Simulation summary

[HSE] 4H-SiC in P63mc, P on C's site next to interstitial O (remark: P_C–O_i(+1) is lower with its parts further apart): complex binding energy (positive if bound) for EF at the VBM = -0.51 eV, complex binding energy (positive if bound) for EF at midgap = -0.14 eV
[r2SCAN with HSE06 band edges] trirutile-type magnesium ditantalate, oxygen vacancy, site 8j at 0.3 0.3 0.32, in the growth that favours it most (remark: further charges may be stable): defect formation energy E^f for a mid-gap Fermi level = -0.69 eV